With PBEsol, we obtain for Ni5AgP in P4/mmm a cell volume per atom of 12 Å³ per atom.
Calculations on cubic TiGa<sub>7</sub> intermetallic in Fm-3m with PBEsol yield a cell volume per atom of 16 Å³ per atom.